{"compound": "Au2Cu2SnSb", "space_group": "I4mm, No. 107", "method": "MS1", "average volume per atom [Å3/atom]": 17.9}
{"compound": "NbIr3", "space_group": "R-3m, No. 166", "method": "DFT (PBEsol)", "electronic density of states near the Fermi level (within about 0.4 eV) [states/eV per atom]": 0.434, "VRH shear modulus G [GPa]": 227.7, "Hill Young's modulus EH [GPa]": 561.0, "max. Γ phonon freq. (computed cell) [cm^-1]": 223.4, "Voigt-Reuss-Hill Poisson ratio ν_VRH": 0.232, "vL (polycrystal) [km s⁻¹]": 5.861}
{"compound": "Sb2AsS2", "space_group": "C2/m, No. 12", "method": "r²SCAN+D3(BJ)", "computed Eg [eV]": 0.37}
{"compound": "Ta2Pd", "space_group": "P4/nmm, No. 129", "system": "at 2 GPa", "method": "HSE12s", "average volume per atom [Å3/atom]": 16.7}
{"compound": "ZrTiNb2N2", "space_group": "Pm, No. 6", "system": "on the lattice of ZrTiMo2N2", "method": "rSCAN", "electronic density of states near the Fermi level (within about 0.2 eV) [states/eV per atom]": 0.354}
{"compound": "Zr2AuCu", "space_group": "P4/mmm, No. 123", "method": "r2SCAN meta-GGA", "remark": "doubtful", "electronic density of states near the Fermi level (within about 0.2 eV) [states/eV per atom]": 1.134}
{"compound": "AlN", "space_group": "F-43m, No. 216", "method": "HSE06+BSE", "index of refraction at 589 nm (excitons included)": 2.263, "measured": "AlN (phase not stated): refractive index = 2.2 (single crystal, approximate, nearly constant over 400-600 nm)"}
{"compound": "Bi2STeI2", "space_group": "P3m1, No. 156", "method": "optPBE-vdW", "bulk modulus [GPa]": 18}
{"compound": "half-Heusler HfCoBi", "space_group": "F-43m, No. 216", "method": "DFT (PBEsol)", "single-crystal elastic constant C44 [GPa]": 59.68, "Voigt-Reuss-Hill Poisson ratio ν_VRH": 0.279, "vL (polycrystal) [km s⁻¹]": 4.250, "polycrystalline transverse sound velocity [km s⁻¹]": 2.353, "θD from elastic constants [K]": 292.5}
{"compound": "NbW4VC6", "space_group": "P-6m2", "method": "PET-OMat-S (machine-learned potential)", "E_form [eV/atom]": -0.20}
{"compound": "SrSiF6", "space_group": "Fm-3m, No. 225", "method": "AFQMC", "E_coh per atom [eV/atom]": 5.200}
{"compound": "GeTe", "space_group": "P3m1", "method": "vdW-DF3-opt2", "electronic density of states near the Fermi level (within about 0.4 eV) [states/eV per atom]": 0.140}